DFT results

transition-state theory on HSE06-D3(BJ)//r2SCAN+rVV10 run on Si(100)-(2×1) with H-Si-Si-H surface dimers, reaction Si-H* + Hf(MeCp)2Me(OMe) → Si-Hf(MeCp)2(OMe)* + CH4 (ligand exchange on a hydrogen-ended surface), 1.18 nm² surface cell (remark: not checked against measurements) finished: log10 k (s⁻¹) for barrier crossing from the adsorbed state, 100 °C = -3.4, log10 k (s⁻¹) for barrier crossing from the adsorbed state, 200 °C = 0.2, log10 k (s⁻¹) for barrier crossing from the adsorbed state, 300 °C = 2.5, log10 k (s⁻¹) for barrier crossing from the adsorbed state, 400 °C = 4.1
transition-state theory on HSE06-D3(BJ)//r2SCAN+rVV10 run on amorphous SiO2 with 4.1 OH/nm², reaction O-H* + BCl3 → O-BCl2* + HCl (first ligand exchange), 1.45 nm² surface cell (remark: r2SCAN+rVV10 missed its lab check on barriers; one patch of a glass that a learned potential made) finished: log10 k (s⁻¹) for barrier crossing from the adsorbed state, 100 °C = 8.2, log10 k (s⁻¹) for barrier crossing from the adsorbed state, 200 °C = 9.2, log10 k (s⁻¹) for barrier crossing from the adsorbed state, 300 °C = 9.9, log10 k (s⁻¹) for barrier crossing from the adsorbed state, 400 °C = 10.3
transition-state theory on HSE06-D3(BJ)//r2SCAN+rVV10 run on clean Si(001)-(2×1), reaction SbH3(g) → SbH2* + H* (dissociative adsorption) at the two atoms of one dimer (bare Ge and bare Ge), 2.36 nm² surface cell (remark: r2SCAN+rVV10 missed its lab check on barriers; a barrierless path may exist) finished: log10 k (s⁻¹) for barrier crossing from the adsorbed state, 1000 °C = 9.8